chromium sulfur bromide [No. 59], sheet, layer count 2
functional: PBE+rVV10L+U
maximum local spin moment: 3.094 μB